Compound	Space group	measured	Method	Remark	Energy of formation [eV per atom]
Au5Zn	No. 189	-	DFT (LDA)	-	-0.08
Ba3LaTa4Ir4	No. 107	-	DFT (r2SCAN)	-	-0.41
Zr4B3C	No. 221	-	BLYP	doubtful: it includes the strain energy of another functional's geometry	-0.55
Y4InTe2S	No. 139	-	DFT-PBEsol	-	-1.29
VSn3Se8	No. 10	-	rev-vdW-DF2	-	-0.39
GeBi4STe6	No. 164	-	rev-vdW-DF2	-	-0.25
Ba3SrPd2O6	C2	-	DFT (LDA)	doubtful: it includes the strain energy of another functional's geometry	-2.44
MgSiS3	No. 15	-	hybrid DFT (HSE06)	doubtful: it includes the strain energy of another functional's geometry	-0.99
CsSnSbBr6	No. 149	-	vdW-DF-cx	-	-1.24
Sc5Ag4Al	No. 123	-	MACE-MPA-0 (machine-learned potential)	-	-0.32
PbCdTe2	No. 156	-	DFT (LDA)	-	-0.19
rhombohedral perovskite LaAlO3	-	formation enthalpy = -3588 kJ/mol for La2Al2O6 (298 K)	MS1	-	-3.48